compound & space group & case & theory & remark & result \\
\hline
isolated neutral Br–I atom pair & - & lowest electronic state found, relative to the separate atoms & scalar-relativistic CCSD(T) & not checked against measurements & interatomic potential energy U(r) at r = 1.3 Å 70.24 eV; interatomic potential energy U(r) at r = 1.4 Å 47.08 eV; interatomic potential energy U(r) at r = 1.5 Å 30.95 eV; interatomic potential energy U(r) at r = 1.6 Å 19.77 eV; interatomic potential energy U(r) at r = 1.8 Å 6.882 eV; interatomic potential energy U(r) at r = 2 Å 1.087 eV \\
orthorhombic Si2N2O & Cmc21, orthorhombic & vacancy–O complex (V_Si–O_N), charge -2, spin 1/2, about C1 symmetry, nucleus: Si with 3 N at 1.64 to 1.77 Å and 1 O at 1.65 Å, 3.08 Å from the atom with the most spin & DD-PBE0 on HSE06 geometries & the isotropic part lacks core polarization & ²⁹Si isotropic hf coupling (A_xx + A_yy + A_zz)/3 9.59 MHz; A_dip(²⁹Si) (A∥ = A_iso + 2A_dip) 0.47 MHz \\